## antipolar orthorhombic (Pbca) ZrO2 with Si on 6.25% of the cation sites and uncompensated vacancies on 3.12% of the O sites, stress-free, one quasi-random Zr30Si2O62 cell
r2SCAN meta-GGA results
remark: not checked against measurements
energy relative to the polar orthorhombic Pca2_1 phase: 25.2 meV per formula unit

## reaction Ta(N(CH3)2)2(NH3)* → Ta(HN(CH3)2)(N(CH3)2)(NH2)* on N-terminated ε-TaN(10-11)
RPBE//rev-vdW-DF2 results
activation barrier relative to the adsorbed reactant: 0.85 eV

## 3C-SiC (F-43m), interstitial C, 3C polytype, charge +1, spin 1/2, about D2 symmetry, nucleus: Si with 4 C at 1.87 to 1.89 Å, 7.35 Å from the atom with the most spin, mean of 4 alike
r2SCAN on HSE06 geometries results
atomic spin population (Voronoi partitioning): 0.002 electrons

## interstitial hydrogen near the interface between amorphous HfO<sub>2</sub> and the underlying amorphous Al<sub>2</sub>O<sub>3</sub>, 0.3 Å into the amorphous Al2O3 from interface 2, bonded to 1 O at charge +1, bonded to 2 Hf at charge -1
HSE06 hybrid DFT results
remark: one site in one model; a metastable level; not converged with the cell's size; this method missed its lab check
(0/-1) charge transition level above the VBM of amorphous HfO<sub>2</sub>: 1.35 eV
E<sub>CBM</sub>(a-HfO<sub>2</sub>) − ε(0/-1): 4.21 eV
(0/-1) charge transition level above the VBM of amorphous Al<sub>2</sub>O<sub>3</sub>: 1.12 eV
E<sub>CBM</sub>(a-Al<sub>2</sub>O<sub>3</sub>) − ε(0/-1): 4.32 eV

## amorphous SiO<sub>2</sub> with 4.1 OH/nm², tetrakis(ethylmethylamido)hafnium adsorbed on a full inhibitor layer of (dimethylamino)trimethylsilane (bound by SiMe3(NMe2) + H* → SiC3H9* + C2H7N; 2.8 per nm²), 1.45 nm² cell
rev-vdW-DF2//r2SCAN+rVV10 results
remark: not checked against measurements; one patch of a glass that a learned potential made; the slab has a lower form
adsorption energy for molecular (undissociated) adsorption, negative if favourable: -0.62 eV

## amorphous TiO<sub>2</sub> with 4.1 OH/nm², inhibitor layer of acetic acid (bound by AcOH + OH* → C2H3O2* + H2O), 1.46 nm² cell
optB88-vdW//r2SCAN+rVV10 results
remark: r2SCAN+rVV10 missed its lab check on layers' densities and losses; one patch of a glass that a learned potential made
ΔE<sub>rxn</sub> per added molecule, 0 → 0.7 nm⁻²: -0.71 eV
ΔE<sub>rxn</sub> per added molecule, 0.7 → 1.4 nm⁻²: -0.37 eV
ΔE<sub>rxn</sub> per added molecule, 1.4 → 2 nm⁻²: -0.16 eV
ΔE<sub>rxn</sub> per added molecule, 2 → 2.7 nm⁻²: -0.23 eV
ΔE<sub>rxn</sub> per added molecule, 2.7 → 3.4 nm⁻²: -0.17 eV
ΔE<sub>rxn</sub> per added molecule, 3.4 → 4.1 nm⁻²: -0.06 eV

## bare α-Al2O3(0001), O atom (bonded to C, and to Al of the surface) of intact adsorbed acetic acid, coverage 0.73 per nm²
r2SCAN+rVV10 results
remark: at best metastable, as a reacted form is lower
interatomic distance between bonded O and C atoms: 1.24 Å
O–Al(surf) bond length: 1.87 Å
vertical offset Δz from the highest non-H atom of the pre-adsorption surface: 2.2 Å

## a-InGaZnO (In:Ga:Zn = 1:2:1), O vacancy holding one H (charge 0; as H on metal; the missing O was bonded to 1 In and 2 Ga; nearest metals Ga at 1.9 Å, In at 2.1 Å, Ga at 2.6 Å, Zn at 2.7 Å and In at 3.3 Å)
HSE06 hybrid DFT results
remark: not checked against measurements; a learned potential made the glass
E(q) − [E(q+1) + E(q−1)]/2 (positive means charge state q is never stable): 0.53 eV

## neutral B atom interacting with a neutral Mo atom in vacuum, lowest electronic state found, positive if the Mo end is positive
scalar-relativistic r2SCAN results
dipole moment μ at an interatomic distance of 0.125 Å: 1.11 D
dipole moment μ at an interatomic distance of 0.15 Å: 1.03 D
dipole moment μ at an interatomic distance of 0.2 Å: 1.03 D
dipole moment μ at an interatomic distance of 0.25 Å: 1.08 D
dipole moment μ at an interatomic distance of 0.3 Å: 1.26 D
dipole moment μ at an interatomic distance of 0.35 Å: 1.26 D

## the gas-phase reaction HfI4 + Si(OOH)(OSiH3)3 → Hf(OOSi(OSiH3)3)I3 + HI, second reactant: a molecular model of a hydroperoxide; surface modeled: silica
PW6B95-D3(BJ)//ωB97X-D3(BJ) results
remark: not checked against measurements; the new group bends back onto the metal, which a surface may not allow
298 K reaction enthalpy: -54.6 kJ/mol

## reactant complex of the gas-phase ligand exchange Si(CH3)3(N(CH3)2) + AlCl3 → SiCl(CH3)2(N(CH3)2) + Al(CH3)Cl2, singlet
ωB97X-D3(BJ) results
entropy relative to the separated reactants at 298 K and 1 bar: -201.5 J/(mol K)
N–Al distance for the extra bond between the two reactants: 1.98 Å
N-Al Mayer bond order (extra bond between the reactants): 0.63
net Hirshfeld charge on the first reactant moiety: 0.33 e

## RuCl⁻ + CO channel of dissociative attachment to RuCl(CO) in the gas phase
r2SCAN-D4//ωB97X-D3(BJ) results
remark: not checked against measurements; a ground state's spin is unsure
E<sub>th</sub> (thermochemical, 0 K): 0.76 eV